Crystal & Symmetry & System & Theory & Remark & Result \\
\hline
Ga$_4$B$_2$As$_3$Sb$_3$ & P3m1, no. 156 & under biaxial strain of +1.5% in the (0001) plane & r2SCAN & - & volume 23.2 A^3/atom \\
Y$_3$AuAg$_2$ & P$\bar{3}$m1, no. 164 & - & PBEsol & - & volume 22.7 A^3/atom \\
PtZn2Ga & P4/mmm & - & WC & - & volume 14.7 A^3/atom \\
TiPd$_3$Au$_2$ & Cmmm, no. 65 & - & EAM (force field) & without LO-TO splitting & highest-frequency Γ mode without LO–TO splitting 230 cm^-1 \\
Ni$_2$AgIn & P4/mmm, no. 123 & - & OFR2 & - & E$_f$ 0.00 eV per atom \\
Al2 Lu1 O6 Y1 & R$\bar{3}$, rhombohedral & - & DD-RSH-CAM & - & calculated lowest direct bandgap 8.097 eV \\
Mo2TaVC2 & Cm & - & AM05 & doubtful: it includes the strain energy of another functional's geometry & E$_f$ -0.32 eV per atom \\
NaRhSe$_2$ & R3m, no. 160 & - & r2SCAN & - & volume 20.6 A^3/atom \\
Ga$_3$PNSb & Cm, no. 8 & - & r2SCAN & - & mass per unit volume 5.326 g/cc; mean NN distance 2.173 Å; unit cell dimension a 16.64 Å; lattice parameter b 3.748 Å; c lattice constant 7.725 Å; interaxial angle β in the conventional cell 103.3 degrees \\
TiO & P$\bar{6}$2m, no. 189 & -2.4% biaxial (10$\bar{1}$0) strain at constant perpendicular cell length & HSE06 & without LO-TO splitting & highest-frequency Γ mode without LO–TO splitting 646 cm^-1 \\
Mn$_3$Ga$_2$Al & Cmmm, no. 65 & +1.5% [010]/[001] shear strain & mBEEF & - & D(E) averaged from about 0.2 eV below to about 0.2 eV above E$_F$ 0.467 states/eV per atom; spin polarization near the Fermi level -36.29 %; maximum local spin moment 2.931 μ_B \\
ordered Cd$_{0.25}$Zn$_{0.75}$Te & Pmm2, no. 25 & - & r2SCAN & - & E$_f$ -0.56 eV per atom \\
Al1 Cr1 H6 & R$\bar{3}$, rhombohedral & - & LDA & - & net magnetization 0.38 Bohr magnetons per atom \\
MgZn3O4 & Pmmm & - & r2SCAN & - & mass per unit volume 6.112 g/cc; mean NN distance 2.120 Å; unit cell dimension a 3.016 Å; lattice parameter b 4.254 Å; c lattice constant 6.023 Å; ⟨d⟩ from the Zn site to its 6 NNs 2.135 Å \\
Ca$_2$Cu$_2$In & Immm, no. 71 & in the unit cell of Ba$_2$Cu$_2$In & PET-OMat-S (machine-learned potential) & doubtful: it relaxed to a cell whose proportions differ from the given one's by over 8%; without LO-TO splitting & highest-frequency Γ mode without LO–TO splitting 123 cm^-1 \\
VPtGa & F-43m & on the lattice of TaPtGa & HSE06 & - & calculated lowest direct bandgap 1.265 eV \\
TaMoSi$_4$C$_6$ & P3m1, no. 156 & - & r2SCAN & - & D(E) averaged from about 0.4 eV below to about 0.4 eV above E$_F$ 0.293 states/eV per atom \\
ordered Ga$_2$Se$_{0.5}$Te$_{2.5}$ & R$\bar{3}$m, no. 166 & - & r2SCAN+rVV10 & - & E$_f$ -0.24 eV per atom \\
rhombohedral ordered PbS$_{0.25}$Se$_{0.25}$Te$_{0.5}$ & No. 160 & pressurized to 3 GPa & r2SCAN & - & calculated energy band gap 0.68 eV \\
Cu$_2$CdSnSeTe$_3$ & Cm, no. 8 & - & r2SCAN & - & lowest ω$_{opt}$(Γ) (< 0 if imaginary) 45.15 cm^-1 \\
Rb$_2$HfIBr$_5$ & I4mm, no. 107 & - & r2SCAN0 & - & calculated energy band gap 4.73 eV \\
Ag$_2$CuSiTe$_4$ & I$\bar{4}$2m, no. 121 & +2% strain applied along the [001] axis & r2SCAN & - & mean transverse strain ε$_{trans}$ -0.862 % \\
Ca$_2$In$_2$I$_5$Cl & Amm2, no. 38 & - & vdW-DF-cx & - & E$_f$ -1.68 eV per atom \\
LaAgCdSb$_2$ & P3m1, no. 156 & +3% [11$\bar{2}$0]/[1$\bar{1}$00] shear strain & SCAN & - & calculated energy band gap 0.32 eV \\